* N2H4(ad) → 2 NH2(ad) on Rh(111) (NH precoverage: 4.0 nm⁻²), slab area 1.01 × 10⁻¹⁴ cm² per cell: optB88-vdW//rev-vdW-DF2 (remark: the same calculation in rev-vdW-DF2 missed its lab check on clean surfaces' barriers; any barrier to entering the layer is left out) TS energy vs. gas-phase reactant -0.79 eV
* dissociation of Ru(acac)3* into Ru(acac)2* and acac* on Ru(0001) with 7.5 preadsorbed H atoms per nm², 1.59 nm² cell, acac: acetylacetonate: rev-vdW-DF2 (remark: this method missed its lab check on clean surfaces' barriers; any barrier to entering the layer is left out; DFT didn't follow the whole path) TS energy vs. gas-phase reactant -2.51 eV
* reaction AlH2(Cp)* → AlH(Cp)* + H* on Al-terminated γ-TiAl(110): optB88-vdW//rev-vdW-DF2 (remark: the same calculation in rev-vdW-DF2 missed its lab check; the saddle has no imaginary mode on a rigid slab; the path may not begin at the reactant's pose) TS energy vs. gas-phase reactant -1.95 eV
* reaction Ru(dmbd)(CO)3* → Ru(CH3C(CH2)C(CH2)CH2)(CO)3* + H* on Al-terminated RuAl(100) precovered with 14.9 Al per nm², 1.61 nm² cell, dmbd: 2,3-dimethylbutadiene: optB88-vdW//rev-vdW-DF2 (remark: the same calculation in rev-vdW-DF2 missed its lab check on clean surfaces' barriers; the layer is metastable; DFT didn't follow the whole path) TS energy vs. gas-phase reactant -0.89 eV, ΔETS relative to the clean surface (gas-phase reference for both) -0.24 eV
* *CH3CH2OH → *CH3CHOH + *H on Mo(110) predosed with fluorine to 10.7 atoms nm⁻², slab area 1.12 × 10⁻¹⁴ cm² per cell: optB88-vdW//rev-vdW-DF2 (remark: the same calculation in rev-vdW-DF2 missed its lab check on clean surfaces' barriers; the layer has a lower arrangement that the search missed; the barrier may be too high, as the path starts above the reactants' lowest state; the layer rearranges into a higher form than its reference, and a lower one may exist; any barrier to entering the layer is left out) TS energy vs. gas-phase reactant -0.01 eV
* the reaction SiHI3* → SiI3* + H* on Si-terminated NiSi2(111): RPBE//rev-vdW-DF2 TS energy vs. gas-phase reactant 0.67 eV
* the reaction Ir(CH2CHCH2)(CO)3* → Ir(CH2CHCH2)(CO)2* + CO* on Ir(111): optB88-vdW//rev-vdW-DF2 (remark: the same calculation in rev-vdW-DF2 missed its lab check; it probably has a faster way to split) TS energy vs. gas-phase reactant -3.73 eV
* reaction Al(CH3)3* → Al(CH3)2* + CH3* on Al/Ni-terminated NiAl(110) precovered with 1.2 iPr-amd per nm², 1.64 nm² cell, iPr-amd: N,N'-diisopropylacetamidinate: RPBE//rev-vdW-DF2 (remark: the saddle has no imaginary mode on a rigid slab) TS energy vs. gas-phase reactant 1.58 eV
* surface reaction SiH2Cl2(ad) → SiH2Cl(ad) + Cl(ad) on the Si termination of C54-TiSi2(111) in the presence of 8.8 preadsorbed Br atoms per nm², slab area 1.36 × 10⁻¹⁴ cm² per cell: r2SCAN+rVV10//rev-vdW-DF2 (remark: the same calculation in rev-vdW-DF2 missed its lab check on clean surfaces' barriers; the layer has a lower arrangement that the search missed; the surface itself rearranges; counts from the reactant's rearranged layer; the top may be too high, as its layer is in a higher form than the reactant's; the search may have missed a lower arrangement of the layer; may include a further rebuilding of the surface; the layer is metastable; only an estimate, as no saddle converged) TS energy vs. gas-phase reactant 2.96 eV
* reaction SiBr3Cl* → SiBr2Cl* + Br* on Si-terminated ZrSi2(021) (axes c < a < b): RPBE//rev-vdW-DF2 TS energy vs. gas-phase reactant 0.70 eV
* breakdown of surface-bound Al(CH3)3 to adsorbed Al(CH3)2 and CH3 fragments on Al-terminated θ-CuAl2(001) precovered with 8.2 × 10¹⁴ Cl atoms/cm², slab area 1.46 × 10⁻¹⁴ cm² per cell: rev-vdW-DF2 (remark: this method missed its lab check on clean surfaces' barriers; the surface itself rearranges; the layer rearranges into a higher form than its reference, and a lower one may exist; any barrier to entering the layer is left out) TS energy vs. gas-phase reactant 0.01 eV
* the reaction SiH2I2* → SiH2I* + I* on Si-terminated tetragonal MoSi2(112) precovered with 12.1 O per nm², 1.24 nm² cell: optB88-vdW//rev-vdW-DF2 (remark: the same calculation in rev-vdW-DF2 missed its lab check on clean surfaces' barriers; the layer has a lower arrangement that the search missed; the barrier may be too high, as the path starts above the reactants' lowest state; the surface itself rearranges; the layer rearranges into a higher form than its reference, and a lower one may exist; may include a further rebuilding of the surface) TS energy vs. gas-phase reactant 3.14 eV